Within rVV10, F$_8$OW$_2$ in C2/m (+3.6% biaxial strain in the (001) plane) is found to have a lowest optical phonon frequency at Γ (imaginary shown as negative) of 24.13 cm-1.
Within HSE06, HgZnS2 in I-42d is found to have a cell volume per atom of 23 A^3/atom.
PtW in Pmma (on the lattice of VPt) was studied in LDA, where its calculated VBM–CBM gap equals 0.0 eV.
Au$_2$CoIn$_2$ in P3m1 was studied in PBEsol, where its enthalpy of formation equals 0.0 eV atom⁻¹.